First-principles data

| compound | space group | case | functional | remark | result |
|---|---|---|---|---|---|
| orthorhombic Sb2Se3 | Pnma | Na on Sb's site, on the 4c site with 6 Se neighbours at a mean 2.95 Å | DD-RSH-CAM | - | closest sodium–selenium distance, charge state 0 2.89 angstrom; magnitude of the Na displacement from its lattice site for defect charge 0 0.59 angstrom; closest sodium–selenium distance, charge state -2 2.89 angstrom; magnitude of the Na displacement from its lattice site for defect charge -2 0.23 angstrom |
| orthorhombic germanium(II) selenide | - | Ge-site Na | HSE06 | - | closest sodium–selenium distance, charge state -1 2.87 angstrom; magnitude of the Na displacement from its lattice site for defect charge -1 0.41 angstrom |
| cristobalite-like GeSe2 | I-42d | interstitial Na | r²SCAN+rVV10 | this charge state isn't settled | closest sodium–selenium distance, charge state +1 2.74 angstrom; closest sodium–selenium distance, charge state -1 2.69 angstrom; closest sodium–selenium distance, charge state -2 2.68 angstrom; closest sodium–selenium distance, charge state -3 2.66 angstrom |